amorphous In-Zn oxide (In:Zn = 2:1), O atom (bonded to 2 In and 2 Zn; 3.15 Å from the defect) at an O vacancy (charge 0; the missing O was bonded to 3 In; nearest metals In at 1.3 Å, In at 1.7 Å, In at 3.4 Å, Zn at 3.5 Å and In at 3.5 Å) / DFT (r2SCAN) (remark: not checked against measurements; a learned potential made the glass; the structure isn't a minimum in HSE06; it may ionize in a larger cell; includes a lasting rearrangement of the glass; with the core hole its sign may differ) / O 1s binding energy shift in the initial-state approximation, relative to the O mean in the pristine film -0.24 eV / ΔEB(O 1s, initial state) with respect to the same site in the defect-free cell -0.41 eV
surface reaction Ru(dmbd)(CO)3* -> Ru(CH3C(CH)C(CH2)CH3)(CO)3* + H* over the (0001) facet of Ru precovered with 7.5 NH per nm², 1.59 nm² cell, dmbd: 2,3-dimethylbutadiene / r2SCAN+rVV10//rev-vdW-DF2 (remark: the same calculation in rev-vdW-DF2 missed its lab check on clean surfaces' barriers; the layer has a lower arrangement that the search missed) / TS energy vs. gas-phase reactant -2.45 eV
rhombohedral NbLiO3 [R3c, no. 161], Ni_Nb / DD-RSH-CAM (remark: a further charge may be stable; a charge may not be stable; this method missed its lab check) / lowest stable net charge -5 e
reaction Cu(hfac)(cod)* → Cu(CF3C(O)CC(CF3)O)(cod)* + H* on Al-terminated θ-CuAl2(001) precovered with 3.8 CH3 per nm², 1.83 nm² cell, cod: 1,5-cyclooctadiene, hfac: hexafluoroacetylacetonate / RPBE//rev-vdW-DF2 (remark: the surface itself rearranges; a bond is so stretched that an adsorbate may be little more than its pieces; an adsorbed state may be short-lived; it may split as it lands; the search may have missed a lower arrangement of the layer) / energy barrier for the surface reaction from the adsorbed initial state 2.31 eV
Si vacancy near the interface of HfO2/SiO2 on (110)-oriented Si, 0.8 Å into the Si from interface 1, the upper (110) face of Si against SiO2, at a site bonded to 1 O + 3 Si / hybrid DFT (HSE06) (remark: one site in one model; the carrier is trapped on other atoms nearby; this method missed its lab check) / isotropic part of the 29Si hyperfine tensor at the atom with the largest spin, charge state -1 -377.8 MHz
short-circuited TiN(111)/Pca2_1-Hf0.5Zr0.5O2(001)/TiN(111) heterostructure with each electrode terminated by its N plane, 8 cation planes thick, ordered alloy, rock-salt TiN strained to fit the film, abrupt single-domain model, polarization counted from cubic fluorite, with 1/2 H added for each outermost cation at its top interface / LDA on r2SCAN+rVV10 geometries (remark: not checked against measurements; an electrode reconstructed) / average electron barrier of the two contacts, poled up minus poled down 0.11 eV / energy difference between polarization states (up minus down) 0.35 J m-2
an extra La atom in amorphous SiO2 of ordinary density, built by bond switching, charge 0, mean over cells' lowest sites / HSE06 on r2SCAN geometries (remark: not checked against measurements; the glass is a bond-switching model) / solution energy relative to a free La atom -3.28 eV
fluorinated (-111) face of monoclinic-phase HfO2 carrying 18.3 fluorine atoms per square nanometer, C atom (bonded to N and 2 C; one of 2 alike) of intact adsorbed benzotriazole, adsorption density 0.76 nm⁻² / r2SCAN+rVV10 (remark: the surface is metastable, as it has a lower form; a bond of the surface opens) / bond distance R(C–N) 1.36 Å / shortest C–C bond length 1.40 Å / upper end of the C–C bond-length range 1.41 Å / height z (z = 0 at the top heavy atom of the adsorbate-free surface) 1.1 Å
amorphous In-Ga-Zn oxide (In:Ga:Zn = 1:3:6), O atom (bonded to 1 In and 2 Ga; 3.50 Å from the defect) at an O vacancy holding one H (charge -1; as H on metal; the missing O was bonded to 4 Zn; nearest metals Zn at 1.6 Å, Zn at 1.8 Å, Zn at 1.8 Å, Zn at 2.3 Å and Zn at 3.1 Å) / LAK on r2SCAN geometries (remark: such values missed their lab check; a learned potential made the glass; metals trap two of the electrons, and in HSE06 such forms are almost never as stable as charge +1) / electric quadrupole coupling constant C_Q of the O-17 nucleus 5.21 MHz
hexagonal La2O3 [P-3m1, no. 164], Al_La-Y_La associate, charge -1, spin 1/2, about Cs symmetry, nucleus: Y with 7 O at 2.20 to 2.99 Å and 1 Al at 3.19 Å, part of the defect and with the most spin / DD-PBE0 on HSE06 geometries (remark: the isotropic part lacks core polarization) / ⁸⁹Y Fermi contact coupling a_iso -8.40 MHz / ⁸⁹Y dipolar hyperfine coupling constant T (A∥ = A_iso + 2T) -1.17 MHz
adlayer of Cp on Mo/Si-terminated tetragonal MoSi2(110), slab cell with a surface area of 1.61 nm² / RPBE//rev-vdW-DF2 (remark: not checked against measurements) / adsorbate formation energy averaged over the layer, 0.6 nm⁻², with chemical potentials set by CH4(g) and H2(g) 6.57 eV / adsorbate formation energy averaged over the layer, 1.2 nm⁻², with chemical potentials set by CH4(g) and H2(g) 6.58 eV / adsorbate formation energy averaged over the layer, 1.9 nm⁻², with chemical potentials set by CH4(g) and H2(g) 6.73 eV / adsorbate formation energy averaged over the layer, 2.5 nm⁻², with chemical potentials set by CH4(g) and H2(g) 6.77 eV / adsorbate formation energy averaged over the layer, 3.1 nm⁻², with chemical potentials set by CH4(g) and H2(g) 6.97 eV / adsorbate formation energy averaged over the layer, 3.7 nm⁻², with chemical potentials set by CH4(g) and H2(g) 7.22 eV
clean AlN(10-10) slab, band of the Si-N stretch of N bonded to three Al and Si (mixed with the symmetric Al-N stretch of N bonded to three Al and Si; skeletal bend at Al bonded to four N; one mode per cell) at the reacting site after the step SiMe3(NMe2) → SiMe3* + NMe2*, 0.9 nm² per periodic cell / rev-vdW-DF2 (remark: the product may have lower forms) / harmonic vibrational frequency 771 cm⁻¹
amorphous InGaZnO4, Zn atom (bonded to 4 O; to 5 O without the defect; 3.46 Å from the defect) at an O vacancy with one H 2.7 Å away (charge -1; as H on metal; the missing O was bonded to 1 In and 2 Zn; the metals nearest to the vacant site are Zn at 1.2 Å, Zn at 1.8 Å, In at 2.3 Å, Ga at 2.9 Å and Ga at 2.9 Å) / DFT (r2SCAN) (remark: not checked against measurements; a learned potential made the glass; metals trap two of the electrons, and in HSE06 such forms are almost never as stable as charge +1; without the cell's charged background, about 0.2 eV higher per unit of positive charge; with the core hole its sign may differ) / Zn 1s binding energy shift in the initial-state approximation, relative to the Zn mean in the pristine film 0.14 eV / ΔEB(Zn 1s, initial state) with respect to the same site in the defect-free cell 0.11 eV
supported Pd_4 cluster on W(110) with a half-monolayer (2×1) adlayer of O in 3-fold hollows, best structure from the search, no reaction with the substrate / r2SCAN+rVV10 (remark: this method missed its lab check; a larger cell may hold a lower, longer shape; rests on an intact structure that is metastable against reacting with the surface; this method wrongly makes the bulk metal magnetic) / energy per atom above the bulk-metal reference 0.49 eV
ZnCu [Pm-3m, no. 221], brittle cleavage parallel to the (111) crystallographic plane / DFT (r2SCAN) (remark: this method missed its lab check; may depend on the slab's thickness; leaves out plastic flow and lattice trapping) / minimum Griffith mode-I fracture toughness over crack-front directions 0.59 MPa m^0.5 / maximum Griffith mode-I fracture toughness over crack-front directions 0.72 MPa m^0.5
the first intermediate in the aqueous cleavage of the Si-N bond of SiF3-N(SiH3)2 (a cluster model of silicon nitride) by acid hydrolysis with H3O⁺, 2 further explicit waters, etchant at 1 mol/L, associative path; at this point: adduct / ωB97M-V/SMD//B3LYP-D4 / WBI of the Si–N bond to the leaving group 0.77 / intrinsic atomic orbital (IAO) charge on the Si center 1.99 e / leaving N atom charge (IAO) -1.35 e / bond order (Wiberg) of the new Si–O linkage 0.36